Simulation summary

Q: What does r2SCAN give for tetragonal chromium vanadium tungsten oxide (CrVWO6) (No. 102)?
A: The volume is 10.4 Å³/atom.